Calculated properties

formula; system; method; remark; result
bare α-Al2O3(0001); Pt atom (bonded to 8 C) of intact adsorbed Pt(MeCp)Me3, coverage 0.73 per nm²; PBEsol ΔSCF on r²SCAN+rVV10 geometries; "not checked against measurements; less sure for a transition metal in a compound"; core-level Pt 4f7/2 binding-energy shift (relative to Pt bonded to 8 C in gaseous Pt(MeCp)Me3) 0.11 eV
bare Si(100) slab with p(2×2) dimer buckling; Pt atom (bonded to 4 C, and to Si of the surface) of intact adsorbed Pt(MeCp)Me3, adsorbed at an areal density of 0.85/nm²; HSE06 ΔSCF on r²SCAN+rVV10 geometries; "not checked against measurements; partly dissociated, with a bond stretched by over 18%; at best metastable, as a reacted form is lower; less sure, as electrons probably drifted into a level that the hole pulls down; less sure for a transition metal in a compound"; core-level Pt 4f7/2 binding-energy shift (relative to Pt bonded to 8 C in gaseous Pt(MeCp)Me3) -0.47 eV
bare CoSi2(111), ending in a Si-Co-Si trilayer; Pt atom (bonded to 8 C) of intact adsorbed Pt(MeCp)Me3, coverage 0.91 per nm²; PBEsol ΔSCF on r²SCAN+rVV10 geometries; "not checked against measurements; a charge-transfer final state, so the main line may lie higher; less sure for a transition metal in a compound"; core-level Pt 4f7/2 binding-energy shift (relative to Pt bonded to 8 C in gaseous Pt(MeCp)Me3, after adding the adsorbate-free surface's work function) -0.26 eV
Ir(111) surface with a 1/4 ML (2×2) oxygen overlayer in fcc hollow sites; Pt atom (bonded to 8 C) of intact adsorbed Pt(MeCp)Me3, adsorbed at an areal density of 0.98/nm²; PBEsol ΔSCF on r²SCAN+rVV10 geometries; "not checked against measurements; less sure for a transition metal in a compound"; core-level Pt 4f7/2 binding-energy shift (relative to Pt bonded to 8 C in gaseous Pt(MeCp)Me3, after adding the adsorbate-free surface's work function) 0.10 eV
gaseous tetrakis(trifluorophosphine)platinum (Pt(PF3)4); Pt atom (bonded to 4 P), gas phase, single molecule; HSE06 ΔSCF on r²SCAN+rVV10 geometries; "its lab check passed, but lacked some of these elements; less sure for a transition metal in a compound"; core-level Pt 4f7/2 binding-energy shift (relative to Pt bonded to 8 C in gaseous Pt(MeCp)Me3) 1.48 eV
bare, unpassivated NiSi(010) (space group No. 62, Pnma setting, b shortest); Pt atom (bonded to 4 C, and to Si of the surface) of intact adsorbed Pt(MeCp)Me3, adsorbed at an areal density of 0.89/nm²; PBEsol ΔSCF on r²SCAN+rVV10 geometries; "not checked against measurements; the thin slab distorts; the surface is metastable, as it has a lower form; partly dissociated, with a bond stretched by over 18%; at best metastable, as a reacted form is lower; less sure for a transition metal in a compound"; core-level Pt 4f7/2 binding-energy shift (relative to Pt bonded to 8 C in gaseous Pt(MeCp)Me3, after adding the adsorbate-free surface's work function) -1.26 eV
gaseous (1,5-cyclooctadiene)dimethylplatinum (PtMe2(cod)); Pt atom (bonded to 6 C), gas phase, single molecule; HSE06 ΔSCF on r²SCAN+rVV10 geometries; "its lab check passed, but lacked some of these elements; less sure for a transition metal in a compound"; core-level Pt 4f7/2 binding-energy shift (relative to Pt bonded to 8 C in gaseous Pt(MeCp)Me3) -0.90 eV
bare Mo(110) slab; "Pt atom (in C8H13Pt; bonded to 3 C, and to 3 Mo of the surface) of the adsorbed product of the step Pt(MeCp)Me3 → Pt(MeCp)Me2* + Me*, adsorbed at an areal density of 0.89/nm²"; r²SCAN ΔSCF on r²SCAN+rVV10 geometries; "not checked against measurements; the product may have lower forms; less sure for a transition metal in a compound"; "core-level Pt 4f7/2 binding-energy shift (relative to Pt bonded to 8 C in gaseous Pt(MeCp)Me3, after adding the adsorbate-free surface's work function) -2.11 eV; initial-state part of the Pt 4f7/2 shift (relative to Pt bonded to 8 C in gaseous Pt(MeCp)Me3, after adding the adsorbate-free surface's work function) 0.59 eV; final-state (screening) part of the Pt 4f7/2 shift (relative to Pt bonded to 8 C in gaseous Pt(MeCp)Me3, after adding the adsorbate-free surface's work function) -2.70 eV"
bare TiN(100) surface; Pt atom (bonded to 4 C, and to Ti of the surface) of intact adsorbed Pt(MeCp)Me3, adsorbed at an areal density of 0.86/nm²; r²SCAN ΔSCF on r²SCAN+rVV10 geometries; "not checked against measurements; partly dissociated, with a bond stretched by over 18%; less sure for a transition metal in a compound"; "core-level Pt 4f7/2 binding-energy shift (relative to Pt bonded to 8 C in gaseous Pt(MeCp)Me3, after adding the adsorbate-free surface's work function) -3.47 eV; initial-state part of the Pt 4f7/2 shift (relative to Pt bonded to 8 C in gaseous Pt(MeCp)Me3, after adding the adsorbate-free surface's work function) -1.30 eV; final-state (screening) part of the Pt 4f7/2 shift (relative to Pt bonded to 8 C in gaseous Pt(MeCp)Me3, after adding the adsorbate-free surface's work function) -2.17 eV"
bare Ru(0001) slab; "Pt atom (in C9H15Pt; bonded to 8 C) of the adsorbed product of the step Pt(MeCp)Me3 → C9H15Pt* + H* (Pt(MeCp)Me3 dissociates at a C-H bond of the ring's methyl), adsorbed at an areal density of 0.99/nm²"; PBEsol ΔSCF on r²SCAN+rVV10 geometries; "not checked against measurements; the product may have lower forms; a charge-transfer final state, so the main line may lie higher; less sure for a transition metal in a compound"; core-level Pt 4f7/2 binding-energy shift (relative to Pt bonded to 8 C in gaseous Pt(MeCp)Me3, after adding the adsorbate-free surface's work function) -0.31 eV
clean amorphous InGaZnO4; Pt atom (bonded to 8 C) of intact adsorbed Pt(MeCp)Me3, adsorbed at an areal density of 0.86/nm²; r²SCAN ΔSCF on r²SCAN+rVV10 geometries; "not checked against measurements; one small patch, and a learned potential made the glass; less sure for a transition metal in a compound"; "core-level Pt 4f7/2 binding-energy shift (relative to Pt bonded to 8 C in gaseous Pt(MeCp)Me3) 0.70 eV; initial-state part of the Pt 4f7/2 shift (relative to Pt bonded to 8 C in gaseous Pt(MeCp)Me3) 1.65 eV; final-state (screening) part of the Pt 4f7/2 shift (relative to Pt bonded to 8 C in gaseous Pt(MeCp)Me3) -0.95 eV"